CsSrF3 (space group Pm-3m)
functional: HSE06
enthalpy of formation: -3.52 eV per atom

Fe7Zn (space group No. 229)
functional: r2SCAN
crystal density: 7.97 g/cm3
decomposition energy (negative if stable): 9 meV per atom
cohesive energy: 4.26 eV per atom
DOS(E_F): 0.47 per eV per atom